RbPbBiFe2S6 (space group C2/m) by r²SCAN => density 5.06 g/cm³, energy above competing phases 81 meV/atom, cohesive energy 3.65 eV/atom